{"formula": "Ta8Nb2C7S", "sg": "Cm", "case": "close pair", "xc": "r2SCAN+SOC", "electronic DOS in a window of about ±0.4 eV centered on the Fermi energy [states/eV per atom]": 0.334}
{"formula": "IrTi3", "sg": "Fm-3m", "xc": "r2SCAN+rVV10", "electronic DOS in a window of about ±0.4 eV centered on the Fermi energy [states/eV per atom]": 1.385}
{"formula": "Hf5Si4", "sg": "P41212", "case": "Hf-site Ti (TiHf) (6-fold site), 1 out of 20", "xc": "HSE06", "electronic DOS in a window of about ±0.4 eV centered on the Fermi energy [states/eV per atom]": 0.408}
{"formula": "Cu4In3Sn", "sg": "Pmm2", "case": "Ga substituting for In (site 2 of 3), 1 in 12", "xc": "r2SCAN", "electronic DOS in a window of about ±0.4 eV centered on the Fermi energy [states/eV per atom]": 0.287}
{"formula": "CdO", "sg": "Fm-3m", "case": "Ta substituting for Cd, 1 in 16", "xc": "LDA", "electronic DOS in a window of about ±0.4 eV centered on the Fermi energy [states/eV per atom]": 0.095}
{"formula": "NiAs-type SnAu", "case": "Au-site Ni (NiAu), 1 out of 16", "xc": "HSE06", "remark": "doubtful", "electronic DOS in a window of about ±0.4 eV centered on the Fermi energy [states/eV per atom]": 0.261}
{"formula": "WNbTa6C4N4", "sg": "Fmm2", "xc": "PBEsol", "electronic DOS in a window of about ±0.4 eV centered on the Fermi energy [states/eV per atom]": 0.440, "excess enthalpy over a mechanical mixture of Pmm2 Ta3NbC2N2 and Pmm2 Ta3WC2N2 [meV per atom]": -2.402}
{"formula": "Ag2Cu7", "sg": "C2/m", "case": "neutral N interstitial, 27-atom cell", "xc": "WC", "electronic DOS in a window of about ±0.4 eV centered on the Fermi energy [states/eV per atom]": 0.283}
{"formula": "GaZnHf4N2", "sg": "P-6m2", "case": "Zn-site Cd (CdZn), 1 out of 4", "xc": "PBEsol", "electronic DOS in a window of about ±0.4 eV centered on the Fermi energy [states/eV per atom]": 0.323}
{"formula": "Ru7MnSi4", "sg": "Cm", "case": "near pair", "xc": "r2SCAN", "electronic DOS in a window of about ±0.4 eV centered on the Fermi energy [states/eV per atom]": 0.680, "degree of spin polarisation around EF [%]": -0.25, "net spin magnetisation per cell [μB]": 5.758, "largest single-site spin moment (m_max) [μB]": 3.247}
{"formula": "ordered Pd4Ga3Sn0.5Ge0.5", "sg": "R3", "xc": "PBEsol", "electronic DOS in a window of about ±0.4 eV centered on the Fermi energy [states/eV per atom]": 0.215, "excess enthalpy over a mechanical mixture of R3 Pd4Ga3Ge and R3 Pd4Ga3Sn [meV per atom]": 0.971}
{"formula": "Ta4Hf2C5", "sg": "C2/m", "case": "C-site N (NC) (next to 6 Hf), 1 out of 15", "xc": "rev-vdW-DF2", "electronic DOS in a window of about ±0.4 eV centered on the Fermi energy [states/eV per atom]": 0.311}
{"formula": "Fe2Gd", "sg": "Fd-3m", "xc": "PBEsol", "electronic DOS in a window of about ±0.4 eV centered on the Fermi energy [states/eV per atom]": 1.156, "degree of spin polarisation around EF [%]": -27.98, "largest single-site spin moment (m_max) [μB]": 6.742}
{"formula": "IrLa2Ge3", "sg": "Fmmm", "xc": "HSE06", "electronic DOS in a window of about ±0.4 eV centered on the Fermi energy [states/eV per atom]": 0.319}
{"formula": "InZr2Mg", "sg": "I4/mmm", "xc": "HSE06", "electronic DOS in a window of about ±0.4 eV centered on the Fermi energy [states/eV per atom]": 0.732}
{"formula": "D03 Fe3Ga", "sg": "Fm-3m", "case": "Ge substituting for Ga, 1 in 8", "xc": "LDA", "electronic DOS in a window of about ±0.4 eV centered on the Fermi energy [states/eV per atom]": 1.035, "degree of spin polarisation around EF [%]": -27.04, "net spin magnetisation per cell [μB]": 47.13, "largest single-site spin moment (m_max) [μB]": 2.380}